DFT results

Cs₂Na₃TlO₄ [P2₁/c] | DFT (r2SCAN) | O 2p electron count per atom (filled states) 5.2 | VBM-referenced center of mass of the occupied O 2p partial DOS -0.76 eV
MnRu₅Al₆ [Cmmm] | DFT (r2SCAN) | shear modulus of elasticity 119 GPa | modulus of elasticity in tension 297 GPa | Poisson coefficient 0.25 | calculated density 7.46 g/cm³ | bulk modulus B 195 GPa | A^U 0.11
Er₂Te₅O₁₃ [P1̄] | r²SCAN+rVV10 | Er 5d electron count per atom (filled states) 1.2 | VBM-referenced center of mass of the occupied Er 5d partial DOS -3.40 eV | Te 5s electron count per atom (filled states) 1.4 | VBM-referenced center of mass of the occupied Te 5s partial DOS -8.06 eV | Te 5p electron count per atom (filled states) 1.9 | VBM-referenced center of mass of the occupied Te 5p partial DOS -4.29 eV
LuRu₃B₂ [P6/mmm] | DFT (r2SCAN) | width of the photon-energy range with hyperbolic dispersion 0.16 eV | interband ε2 averaged over 800–2500 nm 42
MgAg₈In₂ [C2/m] | DFT (r2SCAN) | E_f -0.1 eV/atom
(NH₄)₂CO₃·H₂O [Pnma] | DFT (r2SCAN) | r2SCAN gap without SOC 4.84 eV
Y₆CoSe₅ [C2/m] | DFT (r2SCAN) | stiffness coefficient c46 10.4 GPa
manganese metatitanate [P1̄] | r²SCAN+U | nearest-neighbour Ti–O distance 1.84 angstrom | nearest-neighbour Mn–O distance 2.07 angstrom
CaCrGe₃ [P6₃/mmc] | DFT (r2SCAN) | L* (CIELAB colour) 79 | CIE a* -1 | CIE 1976 b* coordinate 1 | C*ab 1
VSbSe [C2/m] | r²SCAN+rVV10 | plasma energy 1.54 eV | RMS Fermi velocity 2.37 ×10⁵ m/s | ρλ 62.9 ×10⁻¹⁶ Ω m² | minimum plasma frequency 0.81 eV | Drude plasma energy (maximum over directions) 2.31 eV | ρλ along the most favorable axis 33.7 ×10⁻¹⁶ Ω m²
Li2CaSi [Pmmn] | DFT (r2SCAN) | absorption cross section per particle volume (C_abs/V) for a small sphere immersed in water, 400 to 700 nm 14 μm²/μm³ | absorption cross section per particle volume (C_abs/V) for a small sphere immersed in water, 700 to 1350 nm 1.6 μm²/μm³
BiCmBr₆ [C2] | r²SCAN+rVV10 shifted to the HSE06 gap | photon energy hν at the 1 per micron onset of direct absorption 4.52 eV | theoretical energy difference ΔE (absorption onset minus band gap) 0.24 eV | photon energy hν at the 10 per micron onset of direct absorption 4.90 eV | direct contribution to the absorption coefficient at 589 nm 0.00 per μm | theoretical maximum power conversion efficiency of a 0.5 μm thick solar cell from direct absorption 0.0 %
BaSrZrNbO₆ [F4̄3m] | DFT (r2SCAN) | shear modulus of elasticity 92.2 GPa | modulus of elasticity in tension 235 GPa | Poisson coefficient 0.28 | calculated density 5.99 g/cm³ | bulk modulus B 175 GPa | A^U 0.36
Ca₃Cu₇Ge₄ [Imm2] | DFT (r2SCAN) | worst-axis ρ0λ 47.9 ×10⁻¹⁶ Ω m²
YCo₆Sn₆ [Immm] | DFT (r2SCAN) | average volume per atom 17 Å^3/atom
YCrNpO₆ [P3̄1c] | r²SCAN shifted to the HSE06 gap | refractive index at 589 nm (E ⊥ c) 2.39 | nc(589 nm) 2.09
cuspidine-type Sr₄Si₂O₇F₂ | DFT (r2SCAN) | shear modulus of elasticity 43.0 GPa | modulus of elasticity in tension 109 GPa | Poisson coefficient 0.27 | calculated density 3.95 g/cm³ | bulk modulus B 78.4 GPa | A^U 0.10
RbBS₂ [R3̄c] | r²SCAN+rVV10 | stiffness coefficient c11 36.1 GPa | stiffness coefficient c12 21.2 GPa | stiffness coefficient c13 12.8 GPa | stiffness coefficient c33 19.6 GPa | stiffness coefficient c44 4.0 GPa | stiffness coefficient c14 -2.7 GPa
Cs₃Ca₂I₇ [I4/mmm] | r²SCAN+rVV10 | average Bader volume of Cs 43.4 Å^3 | average Bader volume of Ca 14.0 Å^3 | average Bader volume of I 56.1 Å^3
Sc8C2O [C2/m] | DFT (r2SCAN) | E_f -0.8 eV/atom
Bi₂MgIrO₆ [P2₁/c] | DFT (r2SCAN) | theoretical Eg 0.0 eV
Ba₂RuN₃ [Cmce] | DFT (r2SCAN) | spontaneous magnetization 0.077 T | P(EF) -30 %
ScSnTe3 [P21/m] | r²SCAN+rVV10 | L* (CIELAB colour) 71 | CIE a* -4 | CIE 1976 b* coordinate -2 | C*ab 4
CaGaSb [Cmcm] | r²SCAN+rVV10 | calcium 3d density of states at the Fermi energy per eV per calcium atom 0.049 | gallium 4s density of states at the Fermi energy per eV per gallium atom 0.060 | gallium 4p density of states at the Fermi energy per eV per gallium atom 0.067 | antimony 5s density of states at the Fermi energy per eV per antimony atom 0.001 | antimony 5p density of states at the Fermi energy per eV per antimony atom 0.049